compound & symmetry & functional & remark & result \\
\hline
MoSe3 & Cmcm & rVV10 & - & bulk modulus 35 GPa \\
RhCoPt$_{2}$ & #166 & r²SCAN & doubtful & volume 14.1 Å³/atom \\